Simulation summary

Within HSE, the Al2NP(11-20) surface in R3m, no. 160 (5.2 Å thin film) is found to have an electron affinity of 4.09 eV.

Within HSEsol, a (100) slab of naumannite (silver selenide) (4.5 Å thin film) is found to have an electron affinity of 4.04 eV.

the Si2CGe(11-20) surface in P3m1, no. 156 (3.5 Å thin film) was studied in GGA-PBE, where its electron affinity equals 4.36 eV.

the ordered Ga0.8Al0.2P0.4As0.6(11-20) surface in R3m, no. 160 (7.8 Å thin film) was studied in GGA-PBE, where its electron affinity equals 3.99 eV.

Within r2SCAN+rVV10, a thin (110)-oriented layer of AlSb (aluminum antimonide) (around 13 Å in thickness) is found to have an electron affinity of 4.26 eV.

A two-dimensional crystal of ordered In0.5Ga0.5S0.5Se0.5 in P3m1, no. 156 (1L) was studied in HSE06@PBE (remark: doubtful), where its electron affinity equals 4.15 eV.

the ordered Mg0.2Cd0.2Zn0.6S(11-20) surface in R3m, no. 160 (5.8 Å thin film) was studied in r²SCAN, where its electron affinity equals 3.17 eV.

Within PBE+D3(BJ), a two-dimensional crystal of BiSbSeTe2 in R3m, no. 160 (2L) (remark: doubtful) is found to have an electron affinity of 4.43 eV.